Task: estimate the HSE06 result for a neutral Al vacancy in LiAlO2 (I41/amd) (40-atom cell, from the pure elements) (remark: doubtful: it includes the strain energy of another functional's geometry).
Answer: energy of formation 13.46 eV

Task: estimate the r2SCAN result for a neutral S-on-Ag antisite (SAg) in orthorhombic RbAgZnS2 (Cmme, orthorhombic) (40-atom supercell, elemental reference states).
Answer: energy of formation 1.18 eV